Compound	Space group	Method	Computed bandgap [eV]
RbHgAsO4	I-4	HSE06	3.28